Calculated properties

amorphous InGaZnO4 (cooled at 270 K/ps), Zn atom (bonded to 4 O; 2.33 Å from the defect) at interstitial H (charge +1; as a hydroxyl; nearest metals Zn at 2.3 Å, In at 2.5 Å, Zn at 2.8 Å, In at 2.9 Å and Zn at 3.1 Å)
functional: r2SCAN
remark: not checked against measurements; a learned potential made the glass; without the cell's charged background, about 0.2 eV higher per unit of positive charge; with the core hole its sign may differ
initial-state Zn 1s binding-energy shift (relative to its element's mean in the defect-free film): -0.02 eV
initial-state Zn 1s binding-energy shift (relative to the same atom without the defect): 0.11 eV